IrSi (Pnma), palladium diffusing by the vacancy mechanism, Si-substitutional, in a pair with V_Si, axes chosen so that c > a > b | RPBE on r2SCAN geometries (remark: not checked against measurements) | impurity–vacancy binding energy (positive if attractive) 0.48 eV